At the harmonic transition-state theory on optB88-vdW//rev-vdW-DF2 level, the reaction Rh(CH2CHCHCH2)(Cp)* → Rh(Cp)* + CH2CHCHCH2* on Rh(211) precovered with 11.2 H per nm² (lateral cell area: 1.78 nm²) (remark: the same calculation in rev-vdW-DF2 missed its lab check on clean surfaces' barriers; may be too fast, as any rise to the separated fragments isn't counted) shows a lg(k_fwd/s⁻¹) at 200 °C of 13.0, a lg(k_fwd/s⁻¹) at 300 °C of 13.1, a lg(k_fwd/s⁻¹) at 400 °C of 13.1 and a log10(reaction probability per collision from the gas) at 300 °C, site blocking by the layer ignored of 0.0.

According to harmonic transition-state theory on RPBE//rev-vdW-DF2, the reaction Al(CH3CH(CH2)CH3)(Cp)* → Al(CH3CH(CH2)CH3)* + (Cp)* on Al/Cu-terminated θ-CuAl2(101) has a lg(k_fwd/s⁻¹) at 200 °C of 11.0, a lg(k_fwd/s⁻¹) at 300 °C of 11.3, a lg(k_fwd/s⁻¹) at 400 °C of 11.5 and a log10 of the reverse reaction rate per site in s⁻¹ at unit coverages and 300 °C of 9.0.

According to harmonic transition-state theory on r2SCAN+rVV10//rev-vdW-DF2, the reaction Al(N(CH3)2)3* → Al(N(CH3)2)2* + N(CH3)2* on Al-terminated RuAl(100) precovered with 1.9 Me-amd per nm² (1.61 nm² cell, Me-amd: N,N'-dimethylacetamidinate) (remark: the same calculation in rev-vdW-DF2 missed its lab check on clean surfaces' barriers; may be too fast, as any rise to the separated fragments isn't counted) has a lg(k_fwd/s⁻¹) at 200 °C of 2.9, a lg(k_fwd/s⁻¹) at 300 °C of 4.7, a lg(k_fwd/s⁻¹) at 400 °C of 6.0 and a log10(reaction probability per collision from the gas) at 300 °C, site blocking by the layer ignored of 0.0.

At the harmonic transition-state theory on optB88-vdW//rev-vdW-DF2 level, the reaction MoH2Cp2* + H* → MoH2(Cp)* + CpH* on Mo(111) (remark: the same calculation in rev-vdW-DF2 missed its lab check on barriers; an adsorbate's ring lies on the surface, and has nearly left its metal; the saddle is only one stage's, and another may be higher; the barrier may be far too high, as the path may not begin at the reactant's lowest pose; DFT didn't follow the whole path) shows a 200 °C forward rate constant per site at unit coverages, log10(k/s⁻¹) of -7.0, a 300 °C forward rate constant per site at unit coverages, log10(k/s⁻¹) of -3.5 and a 400 °C forward rate constant per site at unit coverages, log10(k/s⁻¹) of -1.0.

According to harmonic transition-state theory on rev-vdW-DF2, the reaction Ru(CH2CHCHCH2)(PhEt)* → Ru(PhEt)* + CH2CHCHCH2* on Ru(0001) precovered with 3.8 NH per nm² (1.59 nm² cell, PhEt: ethylbenzene) (remark: this method missed its lab check on clean surfaces' barriers; a bond is so stretched that an adsorbate may be little more than its pieces; the barrier may be far too high, as the path may not begin at the reactant's lowest pose; DFT didn't follow the whole path; may be too fast, as any rise to the separated fragments isn't counted) has a lg(k_fwd/s⁻¹) at 200 °C of 3.4, a lg(k_fwd/s⁻¹) at 300 °C of 5.0 and a lg(k_fwd/s⁻¹) at 400 °C of 6.1.

According to harmonic transition-state theory on optB88-vdW//rev-vdW-DF2, the reaction IrCp(CO)2* + O* → Ir(cyclo[CCHCHCHCH])(CO)2* + OH* on Ir(211) precovered with 7.7 O per nm² (lateral cell area: 1.82 nm²) (remark: the same calculation in rev-vdW-DF2 missed its lab check on clean surfaces' barriers; an adsorbed state may be short-lived; may be too fast, as any rise to the separated fragments isn't counted) has a 200 °C forward rate constant per site at unit coverages, log10(k/s⁻¹) of 1.7, a 300 °C forward rate constant per site at unit coverages, log10(k/s⁻¹) of 3.7 and a 400 °C forward rate constant per site at unit coverages, log10(k/s⁻¹) of 5.2.

According to harmonic transition-state theory on rev-vdW-DF2, the reaction SiHCl3* → SiCl3* + H* on Ni/Si-terminated NiSi(111) with 1.9 dmap (1-dimethylamino-2-propoxide) per nm² preadsorbed (1.54 nm² cell, dmap: 1-dimethylamino-2-propoxide) (remark: this method missed its lab check on clean surfaces' barriers; the layer has a lower arrangement that the search missed; the barrier may be too low, as DFT didn't follow the whole path; may be too fast, as any rise to the separated fragments isn't counted) has a lg(k_fwd/s⁻¹) at 200 °C of 9.7, a lg(k_fwd/s⁻¹) at 300 °C of 10.3, a lg(k_fwd/s⁻¹) at 400 °C of 10.7 and a log10(reaction probability per collision from the gas) at 300 °C, site blocking by the layer ignored of -2.7.

According to harmonic transition-state theory on RPBE//rev-vdW-DF2, the conversion of adsorbed Hf(NH)Cl4 to adsorbed Hf(HCl)NCl3 on the Hf/N-terminated HfN(100) surface (remark: a lower path, on which other bonds change too, may exist; only an estimate, as no saddle converged) has a lg(k_fwd/s⁻¹) at 200 °C of -17.8, a lg(k_fwd/s⁻¹) at 300 °C of -12.1, a lg(k_fwd/s⁻¹) at 400 °C of -8.1 and a log10 of the reverse rate coefficient in s⁻¹ at 300 °C of 6.9.